Nb [Im-3m], in tension along [110], other stresses relaxed | r2SCAN meta-GGA | distance between the Nb-Nb neighbours that the load stretches most (at 0% tensile strain): 2.861 Å | distance between the Nb-Nb neighbours that the load stretches most (at 1% tensile strain): 2.879 Å | distance between the Nb-Nb neighbours that the load stretches most (at 1.75% tensile strain): 2.894 Å | distance between the Nb-Nb neighbours that the load stretches most (at 2.5% tensile strain): 2.910 Å
oxygen interstitial in a TiN(001)/amorphous Al2O3/TiN(001) sandwich with 5.2 additional oxygen atoms per nm², 9.0 Å from the electrode's outer plane at interface 2, in the amorphous Al2O3, 8.6×10¹³ per cm² | LAK (remark: one site in one model; includes a wider rearrangement of the stack; a lone defect's would differ; only one void was searched; not checked against measurements) | formation energy at the electrode's Fermi level (against O2 molecules): -0.10 eV
O_i point defect near the interface of a-Al2O3 on a-InGaZnO4, 2.3 Å into the amorphous InGaZnO4 from interface 1, bonded to 2 O at charge +2, bonded to 2 Ga + 1 Zn at charge -2 | HISS (remark: one site in one model; shallow levels aren't counted; includes a wider rearrangement of the stack; the defect moves or rebonds away from this site) | stable charge with the Fermi level at the VBM of amorphous InGaZnO4: 2 e | stable charge with the Fermi level at the CBM of amorphous InGaZnO4: -2 e
tetragonal (P42/nmc) HfO2 with Si on 6.25% of the cation sites and Ce on 6.25% of the cation sites, stress-free, one quasi-random Hf28Si2Ce2O64 cell | HSE06 hybrid DFT (remark: not checked against measurements; the tetragonal cell is distorted, and is tetragonal only on average) | calculated band gap (counting any defect levels): 4.1 eV
gas-phase reaction SnCl3(NHMe) → SnCl3 + NHMe | PBE0-D3(BJ) (remark: not checked against measurements) | bond dissociation enthalpy at 298 K: 252.8 kJ/mol | reaction entropy at 298 K and 1 bar: 168 J/(mol K)
HNEt2 adsorbed on bare anatase TiO2(101), coverage 0.86 per nm², intact | r2SCAN+rVV10 | shortest bond from adsorbate N to surface Ti: 2.28 Å | largest change in C-N bond length on adsorption: 0.042 Å | largest change in C-H bond length on adsorption: -0.015 Å
aluminum-doped HfO2/SiO2 on (001) silicon, Si atom (bonded to 1 H at 1.48 Å and 3 Si at 2.33 to 2.38 Å; 0.6 Å into the Si from the Si/SiO2 interface at the channel's lower face) in a stack | PBEsol ΔSCF on HSE06 geometries (remark: atoms' shifts narrowly missed their lab check; one small model of the interface; the frozen core made Si's shifts 12% too large in test molecules) | core-level Si 2p binding-energy shift (relative to the mean line inside the Si): -0.09 eV | initial-state part of the Si 2p shift (relative to the mean line inside the Si): -0.32 eV | final-state (screening) part of the Si 2p shift (relative to the mean line inside the Si): 0.23 eV
the aqueous cleavage of the Si-N bond of Si(OH)3-NHSiH3 (a cluster model of silicon nitride) by H2PO4⁻, 3 further explicit waters, etchant at 1 mol/L, associative path | PBE0-D3(BJ)/SMD//B3LYP-D4 (remark: this method missed its lab check; the change with temperature is unreliable; ωB97M-V's Si-N barriers are far below those from measured etch rates) | log10 of the Eyring rate per bond in s⁻¹ (80 °C, 1 mol/L of etchant): 2.6 | log10 of the Eyring rate per bond in s⁻¹ (160 °C, 1 mol/L of etchant): 2.6
TaC [Fm-3m], random distribution of Si on the Ta sublattice, 5.8 per 100 lattice sites, or 12% of the Ta sites | LDA on PBEsol geometries | density of states at the Fermi level: 0.28 states/(eV atom)
aqueous cleavage of the Si-Si bond of SiH2(OH)-SiH2PH2 (a cluster model of phosphorus-doped silicon) by HF2⁻, 3 further explicit waters, etchant at 1 mol/L, associative path | ωB97M-V/C-PCM//B3LYP-D4 (remark: this method missed its lab check) | Gibbs energy of the reactant complex relative to the separated reactants (25 °C): 24.3 kJ/mol | Gibbs energy of the first transition state relative to the separated reactants (Si-F forms and 2 H transfers, 25 °C): 57.4 kJ/mol | Gibbs energy of the first intermediate relative to the separated reactants (adduct, 25 °C): 31.2 kJ/mol | Gibbs energy of the second transition state relative to the separated reactants (Si-Si breaks and H transfer, 25 °C): 63.3 kJ/mol | Gibbs energy of the second intermediate relative to the separated reactants (with the bond broken and a new group on the center, 25 °C): 47.3 kJ/mol | Gibbs energy of the product complex relative to the separated reactants (25 °C): -105.0 kJ/mol
zinc-blende GaP [F-43m], Ti substitutional on Ga (Ti_Ga) | r2SCAN with HSE06 band edges (remark: this method missed its lab check on levels) | zero phonon line (electron capture at charge +1): 1.43 eV | relaxation energy (electron capture at charge +1): 0.13 eV | mean phonon energy (electron capture at charge +1): 33 meV | lower bound on the Huang Rhys factor (electron capture at charge +1): 4.0 | classical barrier to nonradiative capture (electron capture at charge +1): 3.19 eV | emission width at 300 K (electron capture at charge +1): 0.21 eV
Rh [Fm-3m], Zn substitutional (Zn_Rh) | RPBE + defect scattering theory | residual resistivity in the dilute limit: 3.09 μΩ cm per at.%